r2SCAN meta-GGA gives copper aluminium disulphide in #112 a mass density of 3.50 g/cc and a decomposition energy (negative if stable) of 6 meV/atom. Measurements on CuAlS2 (chalcopyrite, I-42d) find a density of 3.47 g/cm³.
r2SCAN meta-GGA predicts that Ru3Ge4As3 in Im-3m has a bulk modulus B0 of 159 GPa.
r2SCAN+rVV10 predicts that the (2 0 1) surface plane of bismuth copper selenium oxide in #129 has a specific surface energy of 0.71 J/m².
r2SCAN+rVV10 gives BaSr₂As (barium strontium arsenide) in #166 a bulk modulus B0 of 15 GPa.